First-principles data

PBEsol on r2SCAN geometries gives osmium at the vanadium position ($\mathrm{Os_{V}}$) in V$_{2}$N (divanadium nitride) [P$\bar{3}$1m] (remark: not checked against measurements) a solution energy (against bulk Os and bulk V) of 2.46 eV.
RPBE on r2SCAN geometries predicts that magnesium at the aluminum position (MgAl) in AlIr [Pm$\bar{3}$m] (remark: not checked against measurements) has a solution energy (against bulk Mg and bulk Al) of 0.32 eV.
PBEsol on r2SCAN geometries predicts that Ru on Nb's site in NbAl3 [I4/mmm] (remark: not checked against measurements) has a solution energy (against bulk Ru and bulk Nb) of 0.64 eV.
optB86b-vdW on r2SCAN geometries predicts that Zr on Si's site in Mo3Si [Pm-3n] (remark: not checked against measurements) has a solution energy (against bulk Zr and bulk Si) of 2.44 eV.
PBE0-D3(BJ) on r2SCAN+rVV10 geometries predicts that one H2 molecule in non-crystalline Sc$_{2}$O$_{3}$ (lowest-energy site in one cell, centered 1.95 Å from the nearest atom of the pristine glass, shortest contact H–O 1.85 Å) (remark: not checked against measurements; a learned potential made the glass; bonds of the glass change; for the intact gas, which may also react with the glass) has a solution energy (from the free gas, negative if bound) of 0.53 eV.
r²SCAN predicts that Rh_i in amorphous MgSiO$_{3}$ (charge 0 e, most stable site in each amorphous cell, cell-averaged) (remark: not checked against measurements; a learned potential made the glass; the glass settled further in some cells) has a solution energy (against bulk Rh) of 3.13 eV and a solution energy (against a free Rh atom) of -2.28 eV.
optB86b-vdW on r2SCAN geometries predicts that gallium at the zirconium position (GaZr) in ZrN (zirconium mononitride) [Fm$\bar{3}$m] (remark: not checked against measurements) has a solution energy (against bulk Ga and bulk Zr) of 4.61 eV.
optB86b-vdW on r2SCAN geometries gives germanium at the aluminum position (GeAl) in AlCTa$_{2}$ [P6$_{3}$/mmc] (remark: not checked against measurements) a solution energy (against bulk Ge and bulk Al) of 0.25 eV.